At the DFT (PBEsol) level, Pd$_{2}$CuH$_{2}$ [I4/mmm] shows a mean atomic volume of 9.1 Å3/atom.

At the r2SCAN meta-GGA level, Li8PbO6 [R-3] shows an ε$_{elec}$ from r2SCAN of 3.40.

At the r2SCAN meta-GGA level, LaCuO$_{3}$ [Pnma] shows a maximum magnetic moment on an individual atom of 1.00 Bohr magnetons and a J$_{s}$ of 0.39 T.

At the r2SCAN meta-GGA level, NaYTl$_{2}$ [Fm-3m] shows a mean atomic volume of 26.3 Å3/atom.